Simulation summary

Compound	Symmetry	Case	Functional	Remark	Result
molybdenum germanide Mo2Ge3	C2/m, #12	-	r2SCAN	-	unit-cell edge length a 13.13 Å; b-axis lattice constant 3.195 Å; unit-cell edge length c 9.549 Å
intermetallic HfAu5(010) slab	C2/m, #12	t_film = 7.9 Å	HSE06	doubtful: it includes the strain energy of another functional's geometry	E_surf 1.4 J/m^2